Calculated properties

| formula | space group | system | functional | density of states within about 0.2 eV of the Fermi level [states/eV per atom] |
|---|---|---|---|---|
| PtGa | P213 | (110) surface, 10.4 Å film | DFT (PBEsol) | 0.369 |